Calculated properties

[r2SCAN+U+rVV10] La2Cu(SeO3)4 (P2_1/c, monoclinic): G-modulus = 20 GPa, elastic modulus (E) = 53 GPa
[r2SCAN+rVV10] Mg2HgTe3 (Pnnm): bulk modulus B = 35 GPa
[HSE06] Rh2Cu2Zn2Ge (I4/mmm, tetragonal): calculated band-gap energy = 0.00 eV
[r²SCAN] MgRhSn2(201) surface (Pnma, orthorhombic): surface energy = 0.71 J/m^2
[r²SCAN] Hf4Ru5Si (P4/mmm): V/N = 16.0 Å³/atom
[r²SCAN] Gd4NiHf2O12(10-1) surface (P1, triclinic): energy of adsorption E_ad of H bound to an anion = -2.45 eV
[r²SCAN] orthorhombic antiperovskite Ca3GeO(001) surface (Pnma, orthorhombic): ionization potential (IP) = 1.94 eV
[r2SCAN+rVV10] Al13AsP10Se3 (P3, trigonal): density = 2.80 g/cc, energy relative to competing phases = 18 meV/atom, E_coh per atom = 4.28 eV per atom